DFT results

When zinc-blende ZnTe ((001) plane strained biaxially by +1%, remaining dimensions unchanged) is calculated with PBEsol (remark: doubtful), the average in-plane stress (σxx + σyy)/2 (tensile > 0) is 1.030 GPa.